Calculated properties

α-cristobalite SiO2(101) surface with 4.9 single silanol groups per nm², band of the bend of OH bonded to Si (mixed with the motion of the slab's own bonds; Si-O stretch of OH bonded to Si; the lower in wavenumber of 2 such; 2 modes per cell) at the reacting site before the step O-HfCl3* + MeNH2 → O-HfCl2(NHMe)* + HCl (earlier: HfCl4 binds at O-H and loses Cl as HCl), cell covering 1.6 square nanometres by r2SCAN+rVV10 (remark: less sure, as it couples to atoms that were held) → assigned motion's contribution to the vibrational band 65 %